Computed values

RbNaPb2Br6 in P4/mmm; revPBE+D3(BJ) (remark: doubtful: it includes the strain energy of another functional's geometry); E_f: -1.29 eV atom⁻¹
SiGe7 in Pmm2; PBE; E_f: 0.01 eV atom⁻¹
ZrTi2NiSi4 in Pm; PET-OMat-S (machine-learned potential); E_f: -0.58 eV atom⁻¹
Au2PdNiSi4 in No. 6; PBEsol; E_f: -0.24 eV atom⁻¹
AgNa3O2 in No. 166; MACE-MPA-0 (machine-learned potential); E_f: -0.95 eV atom⁻¹
La3YTi4O12 in No. 229; LDA (remark: doubtful: it includes the strain energy of another functional's geometry); E_f: -3.60 eV atom⁻¹
SnGe in No. 186; MS2 (remark: doubtful: it includes the strain energy of another functional's geometry); E_f: 0.04 eV atom⁻¹
MgZn4CdO6 in No. 5; MACE-MPA-0 (machine-learned potential); E_f: -1.69 eV atom⁻¹
Ni4SiGe3 in No. 6; PBE (remark: doubtful: it includes the strain energy of another functional's geometry); E_f: -0.34 eV atom⁻¹
ZrSSe, sheet; RPBE; E_f: -1.44 eV atom⁻¹
FePI in No. 31; PBEsol; E_f: -0.18 eV atom⁻¹
Sb3GaAs4 in No. 160; PET-MAD-S 1.6 (machine-learned potential); E_f: 0.02 eV atom⁻¹
Ru7Co in No. 123; PBE (remark: doubtful: it includes the strain energy of another functional's geometry); E_f: 0.15 eV atom⁻¹
SnCSe4 in No. 12; PBEsol; E_f: 0.32 eV atom⁻¹
Ge7C in P-43m; PET-MAD-S 1.6 (machine-learned potential); E_f: 0.29 eV atom⁻¹
YIn2GaO6 in No. 146; MACE-MPA-0+D3(BJ) (machine-learned potential); E_f: -2.33 eV atom⁻¹